Simulation summary

According to DFT-LDA, the (010) surface of In₃AlGaN₂As₃ (space group Cm, #8) (film 7.8 angstroms in thickness) (remark: doubtful: it includes the strain energy of another functional's geometry) has an E_surf of 0.6 J/m2.

At the GGA-PBE level, the (101̄0) surface of Cs₃NbAl₂C₃ (space group P6̄2m, #189) (film 21.4 angstroms in thickness) (remark: doubtful: the cells may differ in a second way, such as a distortion that only some of them made, so their differences needn't come from the stated change) shows an E_surf of -0.3 J/m2.

According to PET-MAD-S 1.6 (machine-learned potential), the (0001) surface of hexagonal Ti₃Sn (film 7.0 angstroms in thickness) has an E_surf of 1.7 J/m2.

According to MACE-MPA-0 (machine-learned potential), the (110) surface of L21 Co₂ZnGe (film 4.0 angstroms in thickness) has an E_surf of 1.3 J/m2.

At the PET-OMAD-S (machine-learned potential) level, the (010) surface of Pd₅PtGe₃ (space group Amm2, #38) (film 5.8 angstroms in thickness) shows an E_surf of 1.5 J/m2.

At the revPBE level, the (0001) surface of beta-molybdenum disilicide (film 11.0 angstroms in thickness) (remark: doubtful: it includes the strain energy of another functional's geometry) shows an E_surf of 1.9 J/m2.

At the GGA-PBE level, the (010) surface of HfWO₄ (space group Cmmm, #65) (film 10.5 angstroms in thickness) shows an E_surf of 0.9 J/m2.

According to GGA-PBE, the (112̄0) surface of CdHgZnSe₃ (space group P3m1, #156) (film 8.6 angstroms in thickness) has an E_surf of 0.2 J/m2.

According to vdW-DF-cx, the (100) surface of O'3-sodium nickel oxide (space group C2/m, #12) (film 5.0 angstroms in thickness) (remark: doubtful: it includes the strain energy of another functional's geometry) has an E_surf of 1.2 J/m2.

At the GGA-PBE level, the (001) surface of CrB-type calcium monosilicide (space group Cmcm, #63) (film 11.7 angstroms in thickness) shows an E_surf of 0.8 J/m2.

At the PBE+D3(BJ) level, the (100) surface of rutile germanium dioxide (film 8.8 angstroms in thickness) shows an E_surf of 1.2 J/m2.

At the PBE+D3 level, the (112̄0) surface of ordered In₀.₅Ga₀.₅P₀.₅Sb₀.₅ (space group R3m, #160) (film 4.2 angstroms in thickness) shows an E_surf of 0.5 J/m2.

At the PET-MAD-S 1.6 (machine-learned potential) level, the (101̄0) surface of HfMoP (space group P6̄2m, #189) (film 11.9 angstroms in thickness) shows an E_surf of 2.4 J/m2.

At the RPBE level, the (111) surface of Mn (space group Fm-3m) (14.2 Å film) (remark: doubtful: it includes the strain energy of another functional's geometry) shows an E_surf of 2.6 J/m2.

At the GGA-PBEsol level, the (110) surface of ordered Mg₀.₅Zn₀.₅O (space group P4/mmm, #123) (film 6.4 angstroms in thickness) shows an E_surf of 0.9 J/m2.

At the RPBE level, the (110) surface of ordered Zr₀.₅Ti₀.₅Si₂ (space group F222, #22) (film 4.3 angstroms in thickness) (remark: doubtful: it includes the strain energy of another functional's geometry) shows an E_surf of 1.6 J/m2.

According to DFT-LDA, the (010) surface of Ta₅NbC₃N₃ (space group Amm2, #38) (film 13.6 angstroms in thickness) (remark: doubtful: it includes the strain energy of another functional's geometry) has an E_surf of 3.7 J/m2.

According to PW91, the (0001) surface of 4H-silver (film 4.7 angstroms in thickness) has an E_surf of 0.9 J/m2. As measured, Ag (Fm-3m) has a mean surface energy of 1.14 J/m².

At the GGA-PBEsol level, the (112̄0) surface of Ga₂InAsSb₂ (space group P3m1, #156) (film 4.3 angstroms in thickness) shows an E_surf of 0.4 J/m2.

At the PBE+D3(BJ) level, the (0001) surface of t-tellurium (film 11.9 angstroms in thickness) (remark: doubtful: it includes the strain energy of another functional's geometry) shows an E_surf of 0.6 J/m2.

At the GGA-PBEsol level, the (001) surface of rutile VO2 (space group P42/mnm) (4.2 Å film) shows an E_surf of 1.7 J/m2.

At the PET-OMat-S (machine-learned potential) level, the (100) surface of dinickel boride (space group I4/mcm, #140) (film 9.8 angstroms in thickness) shows an E_surf of 2.7 J/m2.

At the LDA+U level, the (100) surface of Bi₂NbVO₈ (space group I4̄m2, #119) (film 7.4 angstroms in thickness) (remark: doubtful: it includes the strain energy of another functional's geometry) shows an E_surf of 0.5 J/m2.

At the MS2 level, the (100) surface of BaCuTeF (space group P4/nmm, #129) (film 4.3 angstroms in thickness) (remark: doubtful: it includes the strain energy of another functional's geometry) shows an E_surf of 0.4 J/m2.